formula & space group & functional & result \\
\hline
GaTa4Te4S4 & F-43m & HSE06 hybrid DFT & computed minimum direct band gap 0.65 eV \\
Tl$_{3}$Pb$_{2}$NpSe$_{6}$ & C2/m & r2SCAN+rVV10 & computed minimum direct band gap 0.59 eV; computed electronic band gap E$_{g}$ with SOC included 0.44 eV \\
Ac$_{2}$MgGeO$_{6}$ & P4/mmm & HSE06 hybrid DFT & computed minimum direct band gap 5.35 eV; computed electronic band gap E$_{g}$ with SOC included 5.13 eV; computed direct gap E$_{g}$,dir with spin-orbit coupling included 5.24 eV \\
schuetteite (mercuric subsulfate) & P3$_{1}$21 & r2SCAN+rVV10 & computed minimum direct band gap 1.23 eV; computed electronic band gap E$_{g}$ with SOC included 0.98 eV \\
Fr2LiAs & Cmcm & HSE06 hybrid DFT & computed minimum direct band gap 0.93 eV; computed electronic band gap E$_{g}$ with SOC included 0.94 eV; computed direct gap E$_{g}$,dir with spin-orbit coupling included 0.94 eV \\
BaCaGaGeN & P2$_{1}$/m & HSE06 hybrid DFT & computed minimum direct band gap 0.81 eV; computed electronic band gap E$_{g}$ with SOC included 0.29 eV; computed direct gap E$_{g}$,dir with spin-orbit coupling included 0.82 eV \\
Y$_{2}$MgCoO$_{6}$ & P2$_{1}$/c & HSE06 hybrid DFT & computed minimum direct band gap 2.87 eV \\
α-scandium oxyhydroxide & - & HSE06 hybrid DFT & computed minimum direct band gap 6.59 eV; computed electronic band gap E$_{g}$ with SOC included 6.54 eV \\
RbMgMoCl6 & P312 & HSE06 hybrid DFT & computed minimum direct band gap 4.13 eV \\
ordered CaTe$_{0.75}$S$_{0.25}$ & P2/c & HSE06 hybrid DFT & computed minimum direct band gap 2.26 eV; computed electronic band gap E$_{g}$ with SOC included 2.02 eV; computed direct gap E$_{g}$,dir with spin-orbit coupling included 2.02 eV \\
Ag$_{2}$ScF$_{6}$ & Pnnm & HSE06 hybrid DFT & computed minimum direct band gap 0.41 eV \\
Na$_{2}$LiGaF$_{6}$ & P2$_{1}$/c & HSE06 hybrid DFT & computed minimum direct band gap 9.00 eV; computed electronic band gap E$_{g}$ with SOC included 8.96 eV \\